According to HSE06 hybrid DFT, Cs4Cu2AuAg (space group Pmm2) (remark: doubtful: it relaxed to a cell whose proportions differ from the given one's by over 8%) has an enthalpy of mixing ΔH_mix from the Pmm2 end members Cs₄Au₃Ag and Cs₄Cu₃Ag of -9.386 meV atom⁻¹.

At the rVV10 level, 4H-tin disulfide (+1.5% shear strain between [1-100] and [11-20]) shows an energy relative to the unstrained structure of 0.684 meV atom⁻¹ and a shear component of the stress tensor of 0.617 GPa.

According to HSE06 hybrid DFT, Ga3AlPSb3 (space group Cm) (+1% biaxial strain in the (010) plane) has a theoretical lowest direct bandgap of 0.660 eV.

According to r2SCAN meta-GGA, Zr4InC2S (space group P-6m2) has an a-axis length of 3.396 Å, a length of lattice vector c of 13.59 Å, a density ρ of 6.554 g/cc and a ⟨dNN⟩ of 2.468 Å.

At the r2SCAN+rVV10 level, 2H-lead iodide shows a theoretical lowest direct bandgap of 2.586 eV. Experiment gives it a band gap of 2.32 eV (298 K, direct).

According to HSE06 hybrid DFT, Nb₂Mn (space group I4/mcm, tetragonal) has an atomic volume of 17.1 Å³ per atom.

According to rVV10, Ti₂ZnCl₄ (space group C2/m, monoclinic) (at 2 GPa) (remark: doubtful: the k-mesh, or the interpolation on it, may be too coarse) has a lowest Γ-point phonon frequency excluding acoustic modes (imaginary reported as negative) of 32.46 cm⁻¹.

According to SevenNet-l3i5 (machine-learned potential), CsRbLi₂S₂ (space group P4mm, tetragonal) has an atomic volume of 25.7 Å³ per atom.

At the HSE06 hybrid DFT level, cadmium orthosilicate (space group Pbam, orthorhombic) shows a highest phonon frequency at q = 0 for the cell used in the calculation of 803.1 cm⁻¹.

At the optPBE-vdW level, K₂SnBr₄ (space group C2/m, monoclinic) (remark: doubtful: it relaxed to a cell whose proportions differ from the given one's by over 8%) shows a harmonic average of the effective mass of holes over crystal directions of 1.298 m₀, an isotropic shear modulus μ (Hill approximation) of 7.09 GPa, an aggregate Young's modulus Y (VRH) of 18.50 GPa, a Hill-averaged Poisson ratio of 0.304 and a longitudinal wave speed cL in a polycrystal of 2.691 km s⁻¹.

At the LAK level, PbBrI (space group R3̄m, rhombohedral) (at 3 GPa) shows a theoretical band gap of 2.35 eV.

According to HSE06 hybrid DFT, Ba2NiHg (space group R3m) (on the lattice of Ba2NiZn) (remark: without LO-TO splitting) has a highest-frequency Γ mode without LO–TO splitting of 174 cm⁻¹.

According to DFT (PBEsol), VFeCoGa (space group F4̄3m, cubic) (-1.6% biaxial strain in the (001) plane) has a net magnetization of 0.24 μB/atom.

At the optPBE-vdW level, ZrPt2S2Te4 (space group P3m1) (at 0.5 GPa) shows a theoretical band gap of 0.00 eV.

According to OFR2, TiMoN2 (space group Pnnm) has a density of states within about 0.2 eV of the Fermi energy of 0.390 states/eV per atom.

At the PBEsol+D3(BJ) level, C₃IN (space group P2₁/m, monoclinic) (on the lattice of C3BrN) (remark: doubtful: it relaxed to a cell whose proportions differ from the given one's by over 8%; without LO-TO splitting) shows a highest-frequency Γ mode without LO–TO splitting of 2271 cm⁻¹.

According to DFT (PBEsol), Sr₂CdP₂ (space group P3m1, trigonal) has a lowest Γ-point phonon frequency excluding acoustic modes (imaginary reported as negative) of 63.99 cm⁻¹.

According to rev-vdW-DF2, BaAuSi₂Ge (space group I4mm, tetragonal) (remark: doubtful: it includes the strain energy of another functional's geometry) has an enthalpy of formation of -0.38 eV/atom.

According to DFT-LDA, Hf₃ZrBi₂P₂ (space group P3m1, trigonal) has a theoretical band gap of 0.00 eV.

According to DFT-LDA, NbGa (space group Cmcm, orthorhombic) has an average Fermi velocity of 4.556 10⁵ m/s.

At the PBEsol+D4 level, AuLiCuPSe4 (space group I-4) shows a theoretical band gap of 0.41 eV.

According to r2SCAN meta-GGA, fergusonite LuNbO4 (space group C2/c) has a mean clamped-ion dielectric constant of 4.620 and a polarization-averaged long-wavelength refractive index of 2.150.

At the PET-OMat-S (machine-learned potential) level, Ti₂AgAl₃ (space group Cmmm, orthorhombic) (-1.5% biaxial strain in the (010) plane) shows an atomic volume of 16.0 Å³ per atom.

According to PET-OMAD-S (machine-learned potential), RbLi2YCl6 (space group R-3) (+3.6% shear strain between [0001] and [1-100]) (remark: without LO-TO splitting) has a highest-frequency Γ mode without LO–TO splitting of 316 cm⁻¹.

At the HLE17 level, AgGa2SbSe2 (space group I-4m2) (on the lattice of AgGa2AsSe2) shows a theoretical band gap of 0.22 eV.

According to PET-OMAD-S (machine-learned potential), RuPdCuGa (space group Pmmm, orthorhombic) has a lowest Γ-point phonon frequency excluding acoustic modes (imaginary reported as negative) of 77.92 cm⁻¹.

According to DFT (PBEsol), Au₂GaAlSe₄ (space group I4̄2m, tetragonal) has an atomic volume of 24.1 Å³ per atom.

According to BLYP, YRu₂Cu₂C (space group P4/mmm, tetragonal) has a density of states within about 0.2 eV of the Fermi energy of 0.690 states/eV per atom.

At the r2SCAN+rVV10 level, W2OF8 (space group C2/m) (+1.2% biaxial strain in the (001) plane) shows a length of lattice vector b of 8.793 Å, a length of lattice vector c of 6.505 Å, a density ρ of 5.230 g/cc, a ⟨dNN⟩ of 1.881 Å, a minimum first-shell distance around F of 1.833 Å and a maximum first-shell bond length around fluorine of 2.087 Å.

At the HSE06 hybrid DFT level, ScAgSSe (space group R3m, rhombohedral) shows a theoretical band gap of 1.95 eV.

According to r2SCAN+SOC, Hf2Ge (space group I4/mcm) (-1% biaxial strain in the (001) plane) has a density of states within about 0.2 eV of the Fermi energy of 0.354 states/eV per atom, an energy relative to the unstrained structure of 3.847 meV atom⁻¹ and a half-trace of the in-plane stress tensor (compression negative) of -3.235 GPa.

At the SevenNet-0 (machine-learned potential) level, InSnSb (space group P3m1, trigonal) (-1.5% uniaxial strain along [0001]) shows an atomic volume of 30.3 Å³ per atom.